MgPt3O6 (space group Cmmm) was studied in r2SCAN meta-GGA, where its lattice parameter along the a axis equals 7.094 Å, its lattice parameter b equals 9.909 Å and its length of lattice vector c equals 3.187 Å. the Ir-Ni-Cu-Al compound Ir2NiCu2Al5 (space group Amm2) was studied in r2SCAN meta-GGA, where its lattice parameter along the a axis equals 2.954 Å, its lattice parameter b equals 4.182 Å and its length of lattice vector c equals 20.93 Å.